First-principles data

At the HSE06 (partly with r²SCAN force constants) + T-matrix and Boltzmann transport level, bismuth incorporated on the carbon sublattice in 4H-carborundum in #186 (4H phase, defect on the C h site, charge state +1, without free-carrier scattering, orientationally averaged) (remark: the same calculation in r2SCAN missed its lab check on dopants that give free carriers; the defect's scattering is probably a little low; from a small supercell, whose images affect the defect strongly) shows a lattice thermal conductivity at 300 K for a defect concentration of 1 × 10¹⁷ cm⁻³ of 466 W/m·K, a lattice thermal conductivity κ_L (300 K, 1e18 defects/cm³) of 432 W/m·K, a κ_ph (T = 300 K, n_def = 1 × 10¹⁹ cm⁻³) of 310 W/m·K and a lattice heat conductivity for 1 × 10²⁰ defects per cubic centimetre at 300 K of 126 W/m·K.